Within r2SCAN, the (110) surface of Zn4OS3 (P-43m) (ending in Zn over 2 S, from the bulk band edges) is found to have an ionization potential of 6.58 eV.
Within r2SCAN, a random alloy of Gd3Bi0.5Sb0.5O3 (C2/m) is found to have a formation energy of -3.00 eV/atom.
The (100) face of magnesium cadmium sulfide MgCdS₂ (P4̄m2) (top layer MgCdS₂, then MgCdS₂, from the bulk band edges) was studied in r2SCAN, where its electron affinity equals 3.96 eV.
rutile-type PdF₂ (102) (top layer F, then Pd) was studied in r2SCAN, where its surface energy equals 0.81 J/m2.
In vacancy in BiIn3Te6 (P21/m) (site 2e at 0.46 0.25 0.66, in the growth that favours it most) was studied in r2SCAN+rVV10 with HSE06 band edges (remark: further charges may be stable), where its formation energy with Fermi level in mid gap equals -0.01 eV.
The (010) surface of Sc2Te3 (C2/m) (ending in ScTe2 over Sc2Te2, from the bulk band edges) was studied in HSE06, where its ionization potential equals 4.95 eV.
O vacancy in SrNb4O11 (P6322) (site 12i at 0.06 0.44 0.65) was studied in r2SCAN with HSE06 band edges (remark: further charges may be stable), where its unpaired electrons (charge +2) equals 0.00 and its unpaired electrons (charge +1) equals 1.
Within r2SCAN+rVV10, Mo₂Se₃S (0001) (P6̄m2) (top layer S, then Mo, from the bulk band edges) is found to have an ionization potential of 5.34 eV.